DFT results

## MgV2B6 in P6/mmm
HSE results
theoretical band gap: 0.00 eV

## CuPd2Hf in P4/mmm
mBEEF results
theoretical band gap: 0.00 eV

## CdPb4Te5 in C2/m, at a pressure of 6 GPa
HSE results
theoretical band gap: 0.43 eV

## K2TiBr6 in I4/m
HSEsol results
theoretical band gap: 2.75 eV